DFT results

trigonal Al<sub>5</sub>InN<sub>6</sub> (#164), +5.4% shear strain between [1-100] and [0001] by r²SCANh => calculated lowest direct band-gap energy E<sub>dir</sub> 4.746 eV
orthorhombic ordered ZnSe<sub>0.6</sub>Te<sub>0.4</sub> (#44) by HSE06@PBE => calculated lowest direct band-gap energy E<sub>dir</sub> 1.644 eV
trigonal LaO<sub>3</sub>Y (#156) by PBE0 => calculated lowest direct band-gap energy E<sub>dir</sub> 6.733 eV
tetragonal AgScTe<sub>2</sub> (#122), at 1 GPa by GGA-PBE => calculated lowest direct band-gap energy E<sub>dir</sub> 1.644 eV
SnO2 (P42/nmc) by HSE => calculated lowest direct band-gap energy E<sub>dir</sub> 2.292 eV [experimental value: SnO2 (P42/mnm): band gap 3.54 eV]
H3AlO3 (P212121) by HSE06@PBE => calculated lowest direct band-gap energy E<sub>dir</sub> 7.532 eV
tetragonal HfO<sub>6</sub>Pb<sub>2</sub>Zr (#123), at 3 GPa by HSE06@PBE => calculated lowest direct band-gap energy E<sub>dir</sub> 3.510 eV
orthorhombic Cd<sub>3</sub>Se<sub>2</sub>Te (#36), -1.2% uniaxial strain along [100] by GGA-PBEsol => calculated lowest direct band-gap energy E<sub>dir</sub> 0.543 eV
CsKSnCl6 (F-43m), -2.4% uniaxial strain along [001] by HSE06@PBE => calculated lowest direct band-gap energy E<sub>dir</sub> 3.808 eV
monoclinic As<sub>2</sub>Pt (#15), on the lattice of NiAs2 by LDA => calculated lowest direct band-gap energy E<sub>dir</sub> 0.485 eV
Cd4HgZnS6 (Cm) by LDA => calculated lowest direct band-gap energy E<sub>dir</sub> 0.546 eV
orthorhombic ordered Sn<sub>0.5</sub>Si<sub>0.5</sub>O<sub>2</sub> (#65), -1.5% biaxial strain in the (100) plane by HSE06@PBE => calculated lowest direct band-gap energy E<sub>dir</sub> 4.291 eV